Simulation summary

interstitial N at the coincidence interface of Al3Sc(111) with N-terminated TiN(111), 0.87 nm² of interface per solute atom, surface cell ratio 1:4, relative rotation 0°, residual TiN strain -3.4% / -3.4% | r²SCAN (remark: this method missed its lab check; an idealized interface, with no sites tried inside the TiN; the conductor would break within itself first) | Rice-Wang change in the work of separation per solute atom (negative if embrittling) (solute on the TiN fracture surface) 1.12 eV | change in the work of separation per area (solute on the TiN fracture surface) 0.21 J/m²
one Ir atom on suspended single-layer 1H-MoTe2 containing one Mo vacancy | rev-vdW-DF2 on r²SCAN+rVV10 geometries (remark: the same calculation in r2SCAN+rVV10 missed its lab check) | binding energy (at its deepest site, against the free atom, positive if bound) 9.76 eV | energy relative to the free atom (at the transition state for passing through) -5.30 eV | energy relative to an adatom on the pristine sheet (at its deepest site) -6.10 eV | energy relative to an adatom on the pristine sheet (at the transition state for passing through) -1.64 eV
gas-phase reaction TaCl5 + SiH4 → TaHCl4 + SiH3Cl | transition-state theory on ωB97M(2)//PBE0-D3(BJ) (remark: not checked against measurements) | log10 of the rate per molecule in s⁻¹ under 100 Pa of the co-reactant (200 °C) -5.3 | log10 of the rate per molecule in s⁻¹ under 100 Pa of the co-reactant (300 °C) -3.8 | log10 of the rate per molecule in s⁻¹ under 100 Pa of the co-reactant (400 °C) -2.8
Si(110) at 1 ML H coverage (one H on every top-layer Si), PH3 adsorbed, slab cell with a surface area of 1.25 nm² | transition-state theory on optB88-vdW//r²SCAN+rVV10 (remark: not checked against measurements) | log10 of the rate constant of molecular desorption in s⁻¹ (150 °C) 12.2 | log10 of the rate constant of molecular desorption in s⁻¹ (250 °C) 12.5 | log10 of the rate constant of molecular desorption in s⁻¹ (350 °C) 12.6 | log10 of the rate constant of molecular desorption in s⁻¹ (450 °C) 12.7
gaseous NMe2, name: dimethylaminyl radical | r²SCAN-D4//ωB97X-D3(BJ) (remark: not checked against measurements) | vertical ionization energy 9.36 eV | vertical electron affinity 0.18 eV | anion vertical detachment energy 0.45 eV
hydrogen-terminated 4H-SiC(0001) with one Si-H bond per top-layer Si atom, etch step (*C)2SiH2 + H(g) → (*C)SiH3 + *C• (H• breaking the Si-C back bond, from the Si side; once the site has reacted with 1 H2), 0.98 nm² slab model | RPBE//r²SCAN+rVV10 (remark: not checked against measurements; on the hexagonally stacked one of this polytype's two terraces; other bonds change too) | reaction energy (from the separated reactants to the product) -0.20 eV
Ir(cyclo[C(CHCH3)CHCHCHCH])(cod) adsorbed on Ir(211), cod: 1,5-cyclooctadiene | rev-vdW-DF2 (remark: this method missed its lab check) | formation energy (against Ir(s), CH4(g) and H2(g)) 10.87 eV
electron-impact ion-pair formation from gas-phase SnH3(OH) yielding SnH3⁺ and OH⁻ | r²SCAN-D4//ωB97X-D3(BJ) (remark: not checked against measurements) | thermochemical threshold energy at 0 K 9.83 eV
amorphous SiO2 with 4.1 OH per nm², reaction O-H* + MoCl5 → O-MoCl4* + HCl at a full inhibitor layer of butylphosphonic acid (bound by BuPO3H2 + OH* → PC4H10O3* + H2O; 3.4 per nm²), less one molecule per cell,, 1.45 nm² cell | HSE06-D3(BJ)//r²SCAN+rVV10 (remark: not checked against measurements; one patch of a glass that a learned potential made; the separated products may be too high; the slab has a lower form) | reaction energy (from the separated reactants to the separated products) -0.75 eV
bare Mo(110) versus bare amorphous Al2O3, initial uptake of MoO2Cl2 after the inhibitor (dimethylamino)trimethylsilane (100 Pa; a full layer wherever it stays), precursor gas at 10 Pa | transition-state theory on rev-vdW-DF2//r²SCAN+rVV10 (no better than guessing on published processes) (remark: this method missed its lab check on sticking probabilities; first steps on ideal surfaces, not a film's selectivity; one patch of a glass that a learned potential made; the limits are for a further step that takes 1 s or no time; this approach missed its lab check on selectivity; uptake on Mo(110) may be too high) | lower limit of log10 of the uptake rate on Mo(110) over that on bare Al2O3 (250 °C) 4.1 | lower limit of log10 of the uptake rate on Mo(110) over that on bare Al2O3 (400 °C) 4.5 | upper limit of log10 of the uptake rate on Mo(110) over that on bare Al2O3 (250 °C) 10.1 | upper limit of log10 of the uptake rate on Mo(110) over that on bare Al2O3 (400 °C) 12.1
Ti on W's site in free-standing monolayer 2H-WSe2 | r²SCAN+rVV10 (remark: not checked against measurements) | formation energy when neutral (from hcp Ti and bcc W) -0.89 eV
the reaction Ti(N(CH3)2)4* → Ti(N(CH3)2)3* + N(CH3)2* on Si-terminated C54-TiSi2(111) precovered with 8.8 Si per nm², 1.82 nm² cell | optB88-vdW//rev-vdW-DF2 (remark: the same calculation in rev-vdW-DF2 missed its lab check on clean surfaces' barriers; the surface itself rearranges; the barrier may be far too high, as the path may not begin at the reactant's lowest pose; the search may have missed a lower arrangement of the layer; DFT didn't follow the whole path) | reverse activation barrier from the separately adsorbed products 1.28 eV
reaction Rh(EtCp)(cod)* → Rh(cod)* + (EtCp)* on Rh(211), cod: 1,5-cyclooctadiene | r²SCAN+rVV10//rev-vdW-DF2 (remark: the same calculation in rev-vdW-DF2 missed its lab check; the barrier may be far too high, as the path may not begin at the reactant's lowest pose; the slab's lower magnetic state isn't used) | activation barrier from the adsorbed reactant 0.51 eV | energy of the transition state relative to the gas-phase reactant -3.38 eV
zircon-type ZrSiO4, F_{O}, best-case growth conditions for incorporation, μ_F = -4.46 eV and μ_O = -4.53 eV with the elemental standard states as zero | r²SCAN with HSE06 band edges (remark: not checked against measurements) | formation energy with Fermi level at valence band top (charge +1) -3.31 eV | formation energy with Fermi level at valence band top (charge -1) 7.49 eV | formation energy with Fermi level in mid gap -0.09 eV
amorphous In-Ga-Zn oxide (In:Ga:Zn = 1:1:2), H atom (of a hydroxyl; nearest O at 0.986 and 1.91 Å; its O has Ga at 2.07 Å (which has 5 O), In at 2.21 Å (6 O), In at 2.46 Å (5 O)) at interstitial H (charge -1; as a hydroxyl; nearest metals Ga at 2.5 Å, In at 2.7 Å, Ga at 2.8 Å, In at 3.0 Å and Zn at 3.1 Å) | HSE06 on r²SCAN geometries (remark: such values missed their lab check, which had only other elements; a learned potential made the glass; the structure isn't a minimum in HSE06; metals trap two of the electrons, and in HSE06 such forms are almost never as stable as charge +1; includes a lasting rearrangement of the glass) | quadrupole coupling C_Q of ²H 0.236 MHz | field-gradient asymmetry η 0.04
ZnGaInO4 (space group No. 10), nearest-neighbor Mg_{Zn}–Zn_{Ga} pair, Ga and Zn ordered in rows, charge 0, spin 1/2, about C1 symmetry, nucleus: O with 1 Ga at 1.89 Å, 2 Zn at 1.99 Å and 1 Mg at 2.10 Å, 2.81 Å from the atom with the most spin | PBEsol on HSE06 geometries | isotropic ¹⁷O hyperfine coupling a -1.64 MHz | axial ¹⁷O hyperfine coupling b (A∥ = a + 2b) -4.60 MHz | quadrupole coupling eQVzz/h of ¹⁷O 4.20 MHz | net spin on the atom (in its Voronoi cell) 0.027 electrons
fcc Cu(111) / fcc Ir(111) interface, lowest in energy among 3 small supercells, in bottom-up order, commensurate at 13:12 surface cells, at most 1.7% strain, 16° relative rotation of close-packed rows, roughly 50% of atoms randomly interchanged between the two interfacial monolayers | RPBE (remark: the same calculation in r2SCAN missed its lab check; the mixing is imposed, and needn't be stable) | work of adhesion (between the lower Cu and the upper Ir, including the energy of unmixing) 2.27 J/m²
monoclinic As2Se3 (space group No. 14), Ge_{Se}, 4e position, CN = 2 (As), average neighbour distance 2.43 Å | DD-RSH-CAM (remark: a charge may not be stable) | zero phonon line (hole capture at charge -1) 1.34 eV | relaxation energy (hole capture at charge -1) 0.78 eV | mean phonon energy (hole capture at charge -1) 8 meV | lower bound on the Huang Rhys factor (hole capture at charge -1) 100.1 | classical barrier to nonradiative capture (hole capture at charge -1) 0.10 eV | emission peak if radiative (hole capture at charge -1) 0.56 eV
bare Si(001)-(2×1) surface, biaxial strain −3.0%, reaction Bi (second layer) + Si (top layer) → Bi (top layer) + Si (second layer) (direct exchange between the top two layers; the two bonded atoms swap places directly, with no adatom or vacancy to help), lateral cell area of 2.22 nm² | transition-state theory on RPBE//r²SCAN+rVV10 (remark: not checked against measurements) | log10 of the rate constant of crossing the barrier in s⁻¹ (from an intermediate, 400 °C) 9.3 | log10 of the rate constant of crossing the barrier in s⁻¹ (from an intermediate, 600 °C) 10.2 | log10 of the rate constant of crossing the barrier in s⁻¹ (from an intermediate, 800 °C) 10.7 | log10 of the rate constant of crossing the barrier in s⁻¹ (from an intermediate, 1000 °C) 11.1
alpha-Al2O3, Fe_{i} | r²SCAN | Bader charge of the Fe atom (defect charge +4) 1.68 e | Bader charge of the Fe atom (defect charge +3) 1.43 e | Bader charge of the Fe atom (defect charge +2) 1.03 e | Bader charge of the Fe atom (defect charge +1) 0.65 e | Bader charge of the Fe atom (defect charge 0) 0.04 e | Bader charge of the Fe atom (defect charge -2) -1.19 e
(010)-oriented NiSi (Pnma axes, b shortest) with 3.5 hydrogen atoms per square nanometer adsorbed on its previously bare surface, removal of one surface atom as SiH4(g), A = 1.13 nm² per surface cell | RPBE//r²SCAN+rVV10 (remark: not checked against measurements; an upper bound; the starting surface has a lower form) | removal energy (at the easiest site found, with any ligands taken from the surface) 2.75 eV
low-k organosilicate glass (SiCOH) with a 2:3 CH3:Si ratio (Si27C18O45H54 supercell), reaction Si-CH3 + HBr → Si-Br + CH4 of one molecule with one Si-CH3 bond, at one 1.85 Å bond picked for a low product, with the attacked Si bonded to 3 O and 1 C, and the leaving C to 3 H and 1 Si at angles of 111°, 111° and 111° to the bond, at the transition state | r²SCAN+rVV10 (remark: the glass is a bond-switching model) | imaginary wavenumber with the rest of the glass held still 175 cm-1 | distance from the attacked Si to the leaving C 2.36 Å | distance from the attacked Si to the molecule's Br 3.35 Å | distance from the molecule's Br to the transferred H 2.14 Å | distance from the leaving C to the transferred H 1.19 Å
solution equilibrium [MoO4]^2- + C6H6O <=> [MoO3(C6H5O)(OH)]^2- with water as the solvent, ligand, in any protonation state: phenolate | ωB97M-V/SMD//B3LYP-D4 with 12 explicit outer waters plus a DLPNO-CCSD(T) correction found without them (remark: not checked against measurements, and ωB97M-V/SMD's mean absolute error on binding constants is 1.8 log units) | log10 of the equilibrium constant at 25 °C -7.0
gas-phase reaction ScEt3 + NH3 → ScEt2(NH2) + C2H6 | CCSD(T)//PBE0-D3(BJ) (remark: not checked against measurements; the reactants first form a complex; the barrier from the reactants' complex may be much higher) | activation enthalpy at 298 K (one step, from separated reactants) -48.2 kJ/mol